formula	space group	system	theory	remark	result	experimental value
Ba<sub>3</sub>OSe<sub>2</sub>	No. 164	using the Ba<sub>3</sub>OS<sub>2</sub> cell parameters	r²SCAN	-	computed energy band gap 2.1 eV	-
Y3Cu2Al	P4/mmm	-	WC	-	near-Fermi-level density of states (DOS, window half-width ≈ 0.2 eV) 0.608 states/eV per atom	-
CaHN	No. 40	-	RS-DDH	-	computed energy band gap 4.2 eV	-
La<sub>4</sub>O<sub>4</sub>Pb<sub>3</sub>Zr	No. 107	-	HSE06	without LO-TO splitting	highest phonon wavenumber at q = 0 (without LO–TO splitting) 519 cm⁻¹	-
Cu4Zn3Al	I4/mmm	-	LDA	-	average volume per atom 12 A^3/atom	-
SnHg2TeSSe	P21	-	HSE12	-	computed lowest direct band-gap energy E<sub>dir</sub> 2.172 eV	-
PtPd6Au	Fm-3m	-	r²SCAN	-	computed energy band gap 0.0 eV	-
NiIrCo2	F222	-	LDA+SOC	-	magnetic moment per atom 0.9 μB/atom	-
HfO<sub>8</sub>Si<sub>2</sub>Sn	No. 12	-	PBEsol	-	v<sub>t</sub> (polycrystal) 4.438 km/s; elastic Debye temperature θ<sub>D</sub> 682.0 K	-
Al<sub>3</sub>GaP<sub>2</sub>Sb<sub>2</sub>	No. 115	-	r²SCAN	doubtful	low-frequency dielectric constant 12	-
Cd<sub>3</sub>Se<sub>4</sub>Sn	No. 121	ε_[100] = +2%, uniaxial	mBEEF	-	strain energy per atom 0.647 meV atom⁻¹; stress along the uniaxial loading direction (positive for tension) 0.391 GPa	-
In2AsSb	Pmn21	-	PBEsol	-	formation enthalpy -0.1 eV atom⁻¹	-
K2NiF4-type barium orthostannate	-	[001], [100] shear strain component = +3%	PBEsol0	-	computed energy band gap 5.3 eV	-
CrIr<sub>3</sub>	No. 221	(110) biaxial strain, ε = -1.5%	v2-sregTM	-	computed energy band gap 0.0 eV	-
AgAl<sub>2</sub>Li	No. 123	-	PET-OMat-S (machine-learned potential)	without LO-TO splitting	highest phonon wavenumber at q = 0 (without LO–TO splitting) 401 cm⁻¹	-
cobalt monoboride	No. 187	using the RuB cell parameters	r²SCAN	-	magnetic moment per atom 0.5 μB/atom	-
IGZO	No. 160	(0001) biaxial strain, ε = +2%	vdW-DF-C09	-	computed lowest direct band-gap energy E<sub>dir</sub> 1.131 eV	unstrained InGaZnO4 (R-3m): band gap 3.5 eV (single crystal)
RbRhSe<sub>2</sub>	No. 166	-	rev-vdW-DF2	-	average electron effective mass 0.27 m₀	-
Al<sub>2</sub>Fe<sub>7</sub>	No. 164	-	MEAM (force field)	-	lowest zone-center optical phonon frequency (negative if imaginary) 105.4 cm⁻¹	-
Ir<sub>3</sub>V	No. 221	ε_[001] = -1.5%, uniaxial	PBEsol	-	near-Fermi-level density of states (DOS, window half-width ≈ 0.2 eV) 0.558 states/eV per atom; average electron speed at the Fermi level 4.751 10⁵ m/s; strain energy per atom 4.261 meV atom⁻¹; stress along the uniaxial loading direction (positive for tension) -6.704 GPa	-
CuOSeY	No. 129	5 GPa	PBEsol	-	average volume per atom 15 A^3/atom	-
Hf<sub>2</sub>Nb<sub>7</sub>	No. 12	-	rev-vdW-DF2	-	computed energy band gap 0.0 eV	-
BaPbF6	R-3m	on the lattice of BaMoF6	WC	-	lowest zone-center optical phonon frequency (negative if imaginary) -93.67 cm⁻¹	-
HfLiTi	No. 129	-	r²SCAN	-	formation enthalpy 0.2 eV atom⁻¹	-